DFT results

Formula & Space group & Case & Functional & Remark & Threshold defect concentration (lowering the lattice thermal conductivity at 300 K by 10%) [cm⁻³] & Threshold defect concentration (lowering the lattice thermal conductivity at 300 K by 50%) [cm⁻³] \\
\hline
4H-SiC & P63mc & Mo on Si's site, 4H polytype, quasi-cubic (k) Si site, neutral, 2 unpaired electrons, averaged over directions & HSE06 (partly with r2SCAN force constants) + T-matrix and Boltzmann transport & the same calculation in r2SCAN missed its lab check; leaves out scattering by the defect's spin or reorientation; from a small supercell, whose images affect the defect strongly & 1.3e+18 & 4.3e+19 \\